{"compound": "Al-terminated D0₂₃-ZrAl3(110) with adsorbed Al(N(CH3)2)2Br", "method": "RPBE//rev-vdW-DF2", "remark": "the same calculation in rev-vdW-DF2 missed its lab check", "adsorption energy (negative values indicate binding) [eV]": -1.50, "formation energy with Al(s), HBr(g), CH4(g), NH3(g) and H2(g) as reference species [eV]": 1.69}
{"compound": "NH3 adsorbed on the Mo(321) surface precovered with 6.3 × 10^14 Br atoms/cm²", "system": "surface cell area 1.11 nm²", "method": "RPBE//rev-vdW-DF2", "remark": "the same calculation in rev-vdW-DF2 missed its lab check on clean surfaces; the layer rearranges into a higher form than its reference, and a lower one may exist", "adsorption energy (negative values indicate binding) [eV]": -0.46, "E_ads − E_ads(clean surface), positive if weaker [eV]": 0.30}
{"compound": "Zr(NMe2)4 adsorbed on bare GaAs(110)", "system": "coverage 0.74 per nm², intact", "method": "RPBE-D3//r²SCAN+rVV10", "remark": "the same calculation in r2SCAN+rVV10 missed its lab check", "E_ads (negative for stable adsorption) [eV]": -1.48}
{"compound": "IrCl(CO)3 adsorbed on Ir(111) precovered with 7.8 O per nm²", "system": "1.03 nm² cell", "method": "r²SCAN+rVV10//rev-vdW-DF2", "remark": "the same calculation in rev-vdW-DF2 missed its lab check on clean surfaces", "adsorption energy (negative values indicate binding) [eV]": -2.52}